Simulation summary

Crystal & Functional & Remark & Result \\
\hline
NiTe$_2$(0001)/BeS(110) & r2SCAN+rVV10 & this method failed a lab check: work of separation & ideal work of separation 0.28 J/m2 \\
ScPt(110)/TiSi(210) & r2SCAN+rVV10 & - & ideal work of separation 2.62 J/m2; shortest interatomic distance across the interface 2.38 Å; contact potential difference (CPD) -0.81 eV \\